Simulation summary

With AM05, we obtain for BiTeO [I4/mmm, No. 139] a DOS within ~0.2 eV of E_F of 0.155 states/eV per atom.